- reaction 2 MoOCl4(g) + 7 SiH2Cl2(g) → MoSi2(s) + MoO2Cl2(g) + 5 SiCl4(g) + 7 H2(g): RPBE//rev-vdW-DF2 (remark: this method missed its lab check, putting depositions too far uphill) ΔE_rxn (electronic) -4.56 eV, reaction free energy at 200 °C with each gas at 1 bar -6.13 eV, reaction free energy at 300 °C with each gas at 1 bar -6.39 eV, reaction free energy at 400 °C with each gas at 1 bar -6.67 eV
- reaction Ir(cod)Cp(g) + 26 H2O(g) → Ir(s) + 13 CO2(g) + 69/2 H2(g), cod: 1,5-cyclooctadiene: optB88-vdW//rev-vdW-DF2 (remark: this method missed its lab check, putting depositions too far uphill) ΔE_rxn (electronic) 10.01 eV, reaction free energy at 200 °C with each gas at 1 bar -6.74 eV, reaction free energy at 300 °C with each gas at 1 bar -8.95 eV, reaction free energy at 400 °C with each gas at 1 bar -11.27 eV
- reaction Ru(CO)5(g) → Ru(s) + 5/2 C(s) + 5/2 CO2(g): rev-vdW-DF2 (remark: this method missed its lab check, putting depositions too far uphill) ΔE_rxn (electronic) -2.92 eV, reaction free energy at 200 °C with each gas at 1 bar -3.33 eV, reaction free energy at 300 °C with each gas at 1 bar -3.42 eV, reaction free energy at 400 °C with each gas at 1 bar -3.50 eV
- reaction MoCp(CO)2(NO)(g) + 3/2 O2(g) → Mo(s) + HCN(g) + 6 CO(g) + 2 H2(g): optB88-vdW//rev-vdW-DF2 (remark: this method missed its lab check, putting depositions too far uphill) ΔE_rxn (electronic) 0.31 eV, reaction free energy at 200 °C with each gas at 1 bar -5.01 eV, reaction free energy at 300 °C with each gas at 1 bar -5.96 eV, reaction free energy at 400 °C with each gas at 1 bar -6.91 eV
- reaction Ru(acac)2(CO)2(g) + 3 O2(g) → Ru(s) + 12 CO(g) + 7 H2(g), acac: acetylacetonate: optB88-vdW//rev-vdW-DF2 (remark: this method missed its lab check, putting depositions too far uphill) ΔE_rxn (electronic) 3.49 eV, reaction free energy at 200 °C with each gas at 1 bar -8.90 eV, reaction free energy at 300 °C with each gas at 1 bar -11.05 eV, reaction free energy at 400 °C with each gas at 1 bar -13.20 eV
- reaction 1/3 Rh(s) + HI(g) → 1/3 RhI3(s) + 1/2 H2(g): rev-vdW-DF2 (remark: not checked against measurements) ΔE_rxn (electronic) -0.74 eV, reaction free energy at 200 °C with each gas at 1 bar -0.26 eV, reaction free energy at 300 °C with each gas at 1 bar -0.17 eV, reaction free energy at 400 °C with each gas at 1 bar -0.08 eV
- reaction 4/3 IrAl(s) + IrCp(CO)2(g) → 2/3 Al2O3(s) + 7/3 Ir(s) + 23/4 C(s) + 5/4 CH4(g): r2SCAN+rVV10//rev-vdW-DF2 (remark: this method missed its lab check, putting depositions too far uphill) ΔE_rxn (electronic) -8.50 eV, reaction free energy at 200 °C with each gas at 1 bar -7.96 eV, reaction free energy at 300 °C with each gas at 1 bar -7.85 eV, reaction free energy at 400 °C with each gas at 1 bar -7.73 eV
- reaction 14/3 WSi2(s) + W((CH3)3CN)2(N(CH3)2)2(g) → Si3N4(s) + 19/3 SiC(s) + 17/3 WC(s) + 15 H2(g): optB88-vdW//rev-vdW-DF2 (remark: this method missed its lab check, putting depositions too far uphill) ΔE_rxn (electronic) -6.27 eV, reaction free energy at 200 °C with each gas at 1 bar -16.49 eV, reaction free energy at 300 °C with each gas at 1 bar -17.93 eV, reaction free energy at 400 °C with each gas at 1 bar -19.39 eV
- reaction TiCl4(g) + 52/9 [Al(CH3)2Cl]2(g) + 13/2 H2(g) → Al3Ti(s) + 13/9 Al(CH3)3(g) + 52/9 Al(CH3)Cl2(g) + 4/3 AlCl3(g) + 13 CH4(g): RPBE//rev-vdW-DF2 (remark: this method missed its lab check, putting depositions too far uphill) ΔE_rxn (electronic) -3.41 eV, reaction free energy at 200 °C with each gas at 1 bar -8.07 eV, reaction free energy at 300 °C with each gas at 1 bar -9.16 eV, reaction free energy at 400 °C with each gas at 1 bar -10.20 eV
- Ni(CH2CHCH2)2(g) + Si2H6(g) → NiSi2(s) + 3 C2H2(g) + 5 H2(g): RPBE//rev-vdW-DF2 (remark: this method missed its lab check, putting depositions too far uphill) ΔE_rxn (electronic) 4.77 eV, reaction free energy at 200 °C with each gas at 1 bar 0.44 eV, reaction free energy at 300 °C with each gas at 1 bar -0.32 eV, reaction free energy at 400 °C with each gas at 1 bar -1.09 eV
- reaction 3 MoH2Cp2(g) + SiH3CH3(g) → Mo3Si(s) + 31/5 CpH(g) + 12/5 H2(g): RPBE//rev-vdW-DF2 (remark: this method missed its lab check, putting depositions too far uphill) ΔE_rxn (electronic) -0.62 eV, reaction free energy at 200 °C with each gas at 1 bar -3.95 eV, reaction free energy at 300 °C with each gas at 1 bar -4.65 eV, reaction free energy at 400 °C with each gas at 1 bar -5.32 eV
- reaction Ir(s) + O2(g) → IrO2(s): optB88-vdW//rev-vdW-DF2 (remark: not checked against measurements) ΔE_rxn (electronic) -3.06 eV, reaction free energy at 200 °C with each gas at 1 bar -2.06 eV, reaction free energy at 300 °C with each gas at 1 bar -1.87 eV, reaction free energy at 400 °C with each gas at 1 bar -1.67 eV
- reaction 1/2 Co2(CO)8(g) + Si2H6(g) → CoSi2(s) + 4 CO(g) + 3 H2(g): optB88-vdW//rev-vdW-DF2 (remark: this method missed its lab check, putting depositions too far uphill) ΔE_rxn (electronic) 1.53 eV, reaction free energy at 200 °C with each gas at 1 bar -2.10 eV, reaction free energy at 300 °C with each gas at 1 bar -2.78 eV, reaction free energy at 400 °C with each gas at 1 bar -3.46 eV
- reaction 3 Rh(C2H4)2Cp(g) + 4 SiH4(g) → Rh3Si4(s) + 3 CpH(g) + 6 C2H4(g) + 13/2 H2(g): rev-vdW-DF2 (remark: this method missed its lab check, putting depositions too far uphill) ΔE_rxn (electronic) -4.71 eV, reaction free energy at 200 °C with each gas at 1 bar -10.43 eV, reaction free energy at 300 °C with each gas at 1 bar -11.55 eV, reaction free energy at 400 °C with each gas at 1 bar -12.67 eV
- reaction 1/2 [RhCl(CO)2]2(g) + 1/3 H2(g) → Rh(s) + 2 CO(g) + 2/3 HCl(g) + 1/3 Cl(g): rev-vdW-DF2 (remark: this method missed its lab check, putting depositions too far uphill) ΔE_rxn (electronic) 2.35 eV, reaction free energy at 200 °C with each gas at 1 bar 0.82 eV, reaction free energy at 300 °C with each gas at 1 bar 0.52 eV, reaction free energy at 400 °C with each gas at 1 bar 0.23 eV
- reaction 16/3 RuAl(s) + [RuCl2(CO)3]2(g) → 2 Al2O3(s) + 4/3 AlCl3(s) + 22/3 Ru(s) + 6 C(s): r2SCAN+rVV10//rev-vdW-DF2 (remark: this method missed its lab check, putting depositions too far uphill) ΔE_rxn (electronic) -21.89 eV, reaction free energy at 200 °C with each gas at 1 bar -19.38 eV, reaction free energy at 300 °C with each gas at 1 bar -18.87 eV, reaction free energy at 400 °C with each gas at 1 bar -18.35 eV
- reaction Co(CH2CHCH2)(CO)3(g) + AlH(CH3)2(g) → CoAl(s) + 5/2 C2H2(g) + 3 CO(g) + 7/2 H2(g): optB88-vdW//rev-vdW-DF2 (remark: this method missed its lab check, putting depositions too far uphill) ΔE_rxn (electronic) 7.40 eV, reaction free energy at 200 °C with each gas at 1 bar 2.32 eV, reaction free energy at 300 °C with each gas at 1 bar 1.43 eV, reaction free energy at 400 °C with each gas at 1 bar 0.55 eV
- reaction TiBr4(g) + 9/2 SiH2Cl2(g) → TiSi(s) + 3 SiHCl3(g) + 1/2 SiBr2(g) + 3/2 H2(g) + 3 HBr(g): r2SCAN+rVV10//rev-vdW-DF2 (remark: this method missed its lab check, putting depositions too far uphill) ΔE_rxn (electronic) 3.24 eV, reaction free energy at 200 °C with each gas at 1 bar 1.82 eV, reaction free energy at 300 °C with each gas at 1 bar 1.56 eV, reaction free energy at 400 °C with each gas at 1 bar 1.30 eV
- reaction Ti(N(CH3)2)4(g) + 2 Al(CH3)2Cl(g) → TiAl(s) + Al(CH3)Cl2(g) + 1/2 HN(CH3)2(g) + 7/2 CH3NCH2(g) + 3 CH4(g): RPBE//rev-vdW-DF2 (remark: this method missed its lab check, putting depositions too far uphill) ΔE_rxn (electronic) 2.26 eV, reaction free energy at 200 °C with each gas at 1 bar -1.06 eV, reaction free energy at 300 °C with each gas at 1 bar -1.69 eV, reaction free energy at 400 °C with each gas at 1 bar -2.31 eV
- reaction 3 Ir(acac)3(g) + 5/3 Si3H8(g) → Ir3Si5(s) + 9/2 CH3CHCH2(g) + 9 CH2CO(g) + 9/2 C2H4(g) + 9/2 CO2(g) + 20/3 H2(g), acac: acetylacetonate: rev-vdW-DF2 (remark: this method missed its lab check, putting depositions too far uphill) ΔE_rxn (electronic) 9.10 eV, reaction free energy at 200 °C with each gas at 1 bar -10.90 eV, reaction free energy at 300 °C with each gas at 1 bar -14.62 eV, reaction free energy at 400 °C with each gas at 1 bar -18.31 eV
- reaction Ru(acac)3(g) + SiCl4(g) + 25/2 H2(g) → RuSi(s) + 15/2 C2H4(g) + 4 HCl(g) + 6 H2O(g), acac: acetylacetonate: RPBE//rev-vdW-DF2 (remark: this method missed its lab check, putting depositions too far uphill) ΔE_rxn (electronic) -0.24 eV, reaction free energy at 200 °C with each gas at 1 bar -2.77 eV, reaction free energy at 300 °C with each gas at 1 bar -3.56 eV, reaction free energy at 400 °C with each gas at 1 bar -4.29 eV
- reaction Ta((CH3)3CN)(N(CH3)2)3(g) + 3 Al(CH3)3(g) → Al3Ta(s) + CH3C(CH2)CH3(g) + 3 CH3NCH2(g) + 5/4 C2H4(g) + HCN(g) + 3/2 H2(g) + 11/2 CH4(g): rev-vdW-DF2 (remark: this method missed its lab check, putting depositions too far uphill) ΔE_rxn (electronic) 3.72 eV, reaction free energy at 200 °C with each gas at 1 bar -2.16 eV, reaction free energy at 300 °C with each gas at 1 bar -3.25 eV, reaction free energy at 400 °C with each gas at 1 bar -4.33 eV
- reaction Ru(Me-amd)2(CO)2(g) + 3 [AlH(CH3)2]2(g) → RuAl6(s) + 2 CH3CHNCH3(g) + CH2NH(g) + HCN(g) + 2 CO(g) + 3 H2(g) + 12 CH3(g), Me-amd: N,N'-dimethylacetamidinate: optB88-vdW//rev-vdW-DF2 (remark: this method missed its lab check, putting depositions too far uphill) ΔE_rxn (electronic) 26.50 eV, reaction free energy at 200 °C with each gas at 1 bar 13.60 eV, reaction free energy at 300 °C with each gas at 1 bar 11.27 eV, reaction free energy at 400 °C with each gas at 1 bar 8.95 eV
- reaction Al(CH3CH(CH2)CH3)3(g) → 1/4 Al4C3(s) + 9/2 C(s) + 27/4 CH4(g): r2SCAN+rVV10//rev-vdW-DF2 (remark: this method missed its lab check, putting depositions too far uphill) ΔE_rxn (electronic) -3.08 eV, reaction free energy at 200 °C with each gas at 1 bar -6.95 eV, reaction free energy at 300 °C with each gas at 1 bar -7.65 eV, reaction free energy at 400 °C with each gas at 1 bar -8.34 eV